{"compound": "antipolar o-HfO2 (Pbca) with 6.25% of cation sites occupied by Y and 6.25% by Ta", "system": "clamped to the polar phase's (001) plane at +2% biaxial strain, in its own lowest orientation, one quasi-random Hf28Y2Ta2O64 cell", "method": "r2SCAN+rVV10", "effective CN of Y": 6.8, "average bond length of Y [Å]": 2.277, "effective CN of Hf": 6.8, "average bond length of Hf [Å]": 2.148, "effective CN of Ta": 6.7, "average bond length of Ta [Å]": 2.062}